Calculated properties

Task: estimate the r2SCAN result for a three-N-backbonded Ga dangling bond plus OH near the interface between SiO₂ and the polar faces of GaN (0.6 Å deep in GaN, interface 1, Ga-face (0001) GaN/SiO₂) (remark: one site in one model; shallow levels aren't counted; a lower structure may be missing; the passivant also bonds to other atoms).
Answer: stable charge across the gap of GaN 0.00 e